DFT results

formula, space group, case, method, remark, theoretical bandgap [eV], measured
CuNi6Co, "P4/mmm, No. 123", +1.6% strain applied along the [001] axis, DFT-PBE, -, 0.00, -
NaLiO, "P4/nmm, No. 129", "biaxially strained by -2.4% in the (001) plane, cell otherwise fixed", PBE0@PBE, -, 6.08, -
ZnMg2Ba3B3O9F3, "R3, No. 146", -, PBE+D3, -, 3.97, -
GaInY2O6, "R3, No. 146", -, HSE06@PBE, -, 4.50, -
ZrLaC4, "P-1, No. 2", cell parameters taken from CaZrC4, DFT-PBEsol, -, 0.00, -
ordered Mg0.5Cd0.5S, "R-3m, No. 166", -, TASK, -, 2.86, -
ZrNBr (zirconium nitride bromide), -, "sheet, cell parameters taken from ZrNCl", HSE06@PBE, -, 2.86, -
SnCsI2Br perovskite, "P4/mmm, No. 123", +2% axial strain along [100] at fixed cross-section, DFT-PBEsol, doubtful: the gap is so narrow that the bands may be crossed or inverted, 0.10, unstrained SnCsI2Br (phase not stated): optical gap = 1.37 eV (Tauc plot)
In3AlGa2P6, P31m, -, DFT-r2SCAN, -, 1.42, -
ordered Ga0.5Al0.5Te, -, sheet, PBE0@PBE, -, 3.19, -
Cs2SnBr3I3, R3m, +2% biaxial strain in the (11-20) plane, HSE06@PBE, -, 1.41, "unstrained Cs2SnBr3I3 (cubic, Fm-3m): band gap = 1.43 eV"
MnNa2F4, "I4/mmm, No. 139", -, DFT-HSE06, -, 3.81, -